DFT results

PBE predicts that Co2NiAg2CuAl6 (space group Pmm2) (remark: doubtful: it includes the strain energy of another functional's geometry) has a formation energy of -0.28 eV per atom.
r2SCAN gives SiGe5N8 (space group Pm) (+1.5% biaxial strain in the (010) plane) an energy relative to the unstrained cell of 7.571 meV/atom and a mean in-plane stress, positive in tension of 6.829 GPa.
PBE+D3(BJ) gives TiSSe (space group P63mc) an energy relative to the P-6m2 order with 0% unlike pairs of -15.53 meV/atom.
HSE06@PBE predicts that a sheet of thallium iodide (TlI) (ε_biax = +0.5% in plane) has a computed smallest direct gap of 3.357 eV.
PBEsol predicts that CoNiGeSi (space group P21) (biaxially strained by +3% in the (010) plane) has a volume of 12.0 Å³ per atom.
PET-OMat-S (machine-learned potential) predicts that a sheet of SnCdSSe (ε_biax = -0.8% in plane) has an energy relative to the unstrained cell of 0.441 meV/atom and a mean in-plane stress, positive in tension of -0.185 N/m.
MACE-MPA-0 (machine-learned potential) gives Ca3BiPO8 (space group R3m) a volume of 14.4 Å³ per atom.
SCAN predicts that niobium tungsten telluride (NbW3Te8) (space group P-6m2) (remark: doubtful) has a density of states within about 0.4 eV of the Fermi level of 0.264 states/eV per atom.